Calculated properties

Compound; Space group; Method; Result
TcTlRbBr6; C2/c, No. 15; r2SCAN+rVV10; average spin moment m_s per Tc site including the moments it induces 3 μ_B
AuPt2Hf; P4/mmm, No. 123; r2SCAN; density of states at the Fermi level with spin-orbit coupling 0.26 per eV per atom
InPd; Cmcm, No. 63; r2SCAN; "energy width ΔE of the hyperbolic window 0.00 eV; ⟨ε_2^inter⟩ (800–2500 nm) 24"
La2PtAl6Si4; R-3m; r2SCAN; "n(La 5d) per atom summed over filled states 2.2; occupied La 5d band center relative to the Fermi level -2.74 eV; n(La 4f) per atom summed over filled states 0.2; occupied La 4f band center relative to the Fermi level -1.93 eV; n(Pt 5d) per atom summed over filled states 9.0; occupied Pt 5d band center relative to the Fermi level -4.69 eV"
HgGe2I4; R-3m, No. 166; HSE06; calculated band-gap energy 2.42 eV
Ir6RuCr; P4/mmm, No. 123; r2SCAN; "d ln M/d ln V 2.12; bulk modulus (K) 334 GPa"
Ni7Fe; Fm-3m, No. 225; r2SCAN; "⟨V_Bader⟩(Fe) 10.1 Å³; ⟨V_Bader⟩(Ni) 10.8 Å³"
RhBa2O3F; P4/nmm, No. 129; r2SCAN; "convex hull distance ΔE_hull 58 meV atom⁻¹; cohesion energy 5.17 eV/atom; theoretical density 6.57 g cm⁻³"